crystal	space group	system	method	remark	result
CaPd2PAs	I4mm, #107	-	WC	doubtful: it includes the strain energy of another functional's geometry	enthalpy of formation -0.84 eV/atom
LaY2Fe9	R-3m, #166	neutral V_Fe center (site 1 of 3), 36-atom simulation cell, with respect to the elemental phases	DFT (PBEsol)	-	formation enthalpy 2.48 eV